Simulation summary

| formula | symmetry | method | result |
|---|---|---|---|
| AlAsInSb | P4/mmm | HSE06 | D(E) averaged from about 0.2 eV below to about 0.2 eV above EF 0.462 states/eV per atom; average vF 8.290 10⁵ m/s |
| NbCr2InB4 | Pmmm | HSE06 | D(E) averaged from about 0.2 eV below to about 0.2 eV above EF 0.314 states/eV per atom |